| compound | symmetry | system | theory | remark | q_Bader [e] | nearest Ta–N separation [Å] | atomic moment μ_at [Bohr magnetons] |
|---|---|---|---|---|---|---|---|
| NTa(11-20) surface | P-6m2, #187 | WC-type structure, 16.1 Å thick slab, stepped surface, 2.88 × 10.17 Å cell, one of the two faces, Ta atom 0.29 Å below the topmost atom | DFT-r2SCAN | r2SCAN probably overstates the clean faces' magnetism | 1.79 | 1.995 | 0.00 |